Computed values

RhPd3Sn4 (space group Pm); r2SCAN; average Bader charge of Rh -0.70 e; average Bader charge of Pd -0.59 e; average Bader charge of Sn 0.61 e
Ba8AgSn2 (space group C2/m); r2SCAN; average Bader charge of Ba 0.81 e; average Bader charge of Ag -2.02 e; average Bader charge of Sn -2.24 e